Compound  Symmetry  System  Functional  Remark  Result  expt.
RaThO3  P4/mbm  -  r²SCAN  -  dω/dP of the highest-frequency Γ-point mode 6.54 cm⁻¹ per GPa; mode Grüneisen parameter γ_i for the highest zone-centre optical mode 1.09; dω/dP of the highest-frequency Raman mode 7.74 cm⁻¹ per GPa; lowest mode Grüneisen parameter among Γ-point phonons above 50 cm⁻¹ -1.04; bulk modulus from hydrostatic compression 111 GPa; maximum zone-center phonon frequency without the nonanalytic correction 666 cm⁻¹  -
chernovite-(Y) (AsO4Y)  -  -  a calculation of effective masses (r²SCAN on HSE06's structure, without spin-orbit coupling)  -  lowest hole effective mass in any crystal direction 2.62 m_0; largest principal effective mass of holes 6.51 m_0; vertical energy spacing from the valence band edge to the next band below 0.36 eV; minimum energy separation to the next conduction band for states near the CBM 1.86 eV; closest approach in energy of the top valence band to the next lower band around the VBM 0.02 eV; energy separation between the CBM and the opposite-spin conduction band edge 0.00 eV  -
Br3GeLi  Pnma  -  r²SCAN+rVV10  -  largest principal effective mass of holes 3.75 m_0; vertical energy spacing from the valence band edge to the next band below 0.00 eV; minimum energy separation to the next conduction band for states near the CBM 0.00 eV; closest approach in energy of the top valence band to the next lower band around the VBM 0.00 eV; energy separation between the CBM and the opposite-spin conduction band edge 0.00 eV; depth of the highest opposite-spin valence state below the valence band maximum 0.00 eV  -
brucite H2MgO2  -  -  r²SCAN+rVV10  -  E_f -1.9 eV per atom  formation enthalpy = -924.5 kJ/mol (brucite, 298 K, calorimetry)
BaSbTe2  P4/mmm  -  GGA-PBEsol  -  E_f -0.8 eV per atom  -
Ba4NiAu  Pmc21  -  GGA-PBEsol  -  net magnetization 0.0 μ_B/atom  -
CsBi2ClF6  P-3m1  -  r²SCAN  -  clamped-ion dielectric permittivity ε(∞) 3.26  -
AsF6Rb  R-3  -  r²SCAN  without LO-TO splitting  top zone-centre optical mode 676 cm⁻¹  -
rubidium sodium copper oxide RbNa2CuO2  Pnnm  -  r²SCAN  -  net magnetization 0.0 μ_B/atom  -
intermetallic BaHg2  Imma  -  r²SCAN+rVV10  -  cell volume per atom 30 Å³ per atom  -
sodium aluminum selenide NaAlSe2  Fdd2  -  HSE  -  calculated smallest valence-to-conduction band separation at the same k-point 3.63 eV  -
KAlTiO4  Pc  no spin  r²SCAN  -  cell volume per atom 17 Å³ per atom  -
lithium calcium hafnium nitride Li2Ca5Hf10N16  R-3m  -  r²SCAN+rVV10  -  cell volume per atom 12 Å³ per atom  -
barium platinum phosphide BaPt2P2  P4/mmm  -  r²SCAN+rVV10  -  cell volume per atom 20 Å³ per atom  -
LN-type O3SnZn  -  -  DD-r²SCANH with spin-orbit coupling  -  DD-r2SCANH minimum direct gap minus fundamental gap 0.00 eV  -
molybdenum rhenium selenide MoRe2Se4  P-1  -  HSE  -  calculated energy gap 1.7 eV  -
actinium chloride AcCl3  P6_3/m  gap: HSE06, wavelength: 589, thickness: 500  r²SCAN with independent particles and HSE06's gap, at 589 nm  -  refractive index at 589 nm (for photon energies below the direct gap) 1.84; optical birefringence at λ = 589 nm (provided ħω is below the direct bandgap) 0.032  -
yttrium cobalt rhodium boride Y2CoRhB4  P2_1/m  -  r²SCAN  -  E_f -0.6 eV per atom  -
intermetallic KAlSn  Pnma  -  r²SCAN  -  ρ_calc 3.69 g cm⁻³; energy relative to competing phases 44 meV/atom; energy of cohesion 2.77 eV per atom; D(E_F) 0.04 per eV per atom  -
Pd5Hg4Sb  P4/mmm  -  GGA-PBEsol  -  ρ_calc 13.97 g cm⁻³; D(E_F) 0.37 per eV per atom  -
intermetallic NbW  Cmmm  -  r²SCAN  -  E_f 0.0 eV per atom  -
CLiNS  Cmcm  -  r²SCAN, of the electrons alone, at long wavelengths  -  double refraction 0.325; refractive index 1.680  -
cesium rhenium iodide Cs2ReI6  Fm-3m  -  r²SCAN+rVV10  -  E_f -0.9 eV per atom  -
intermetallic NaBa2Tl9  P4/mmm  -  GGA-PBEsol  -  net magnetization 0.0 μ_B/atom  -